First-principles data

Formula; Space group; Case; Functional; Remark; Surface energy γ [J/m2]
Ti2MnZnO6; R3, No. 146; (2-1-16)-oriented surface; r2SCAN+U; may be polar; 1.35
stannite copper zinc silicon sulfide; I-42m, No. 121; (001)-oriented surface; DFT (r2SCAN); -; 0.51
Pt16Pd4As5Se11; P1, No. 1; (01-1)-oriented surface; DFT (r2SCAN); -; 1.00
Ga3Pt2; P63/mmc, No. 194; (10-10)-oriented surface; DFT (PBEsol); -; 1.01